Calculated properties

1. SnF₄ surface with (001) orientation, reaction SnCl4* → Sn vacancy + SnCl4(g) at a top Sn atom (originally bonded to 6 F), 1.65 nm² surface cell: rev-vdW-DF2//r²SCAN+rVV10 (remark: not checked against measurements; a state may be metastable) E_des of the etch product 1.30 eV
2. NiCl₂ surface with (10-14) orientation, reaction Ni(OH)* + Cl* → Ni vacancy + NiCl(OH)(g) at a top Ni atom (originally bonded to 5 Cl), 1.44 nm² surface cell: r²SCAN+rVV10 (remark: not checked against measurements) E_des of the etch product 3.93 eV